Simulation summary

Compound  Space group  Functional  Conduction-band density-of-states effective mass [mₑ]  300 K effective density of conduction-band states NC [per cm³]  E_CB2 − E_CB1 [eV]  Hole effective mass [mₑ]  mdh* [mₑ]  Effective DOS Nv (T = 300 K) [per cm³]
AuSbSe3  C2/m, #12  r²SCAN+rVV10  0.98  2.4e+19  0.52  0.45  2.3  8.6e+19